| crystal | symmetry | system | method | strain-induced change in total energy [meV atom⁻¹] | half-trace of the in-plane stress tensor (compression negative) [GPa] |
|---|---|---|---|---|---|
| ordered Ge₂.₅Si₁.₅C₃ | Cm, monoclinic | +2% biaxial strain in the (001) plane, other dimensions held | PET-OMat-S (machine-learned potential) | 10.97 | 6.473 |
| PdCuAsO | P4/nmm | -0.75% biaxial strain in the (001) plane | SevenNet-l3i5 (machine-learned potential) | 1.202 | -1.517 |
| NbV2P | Cmcm | -2% biaxial strain in the (001) plane | PET-OMat-S (machine-learned potential) | 12.11 | -7.142 |
| B2 LuZn | Pm3̄m, cubic | -2.4% biaxial strain in the (001) plane | CHGNet 0.3.0 (machine-learned potential) | 4.039 | -1.226 |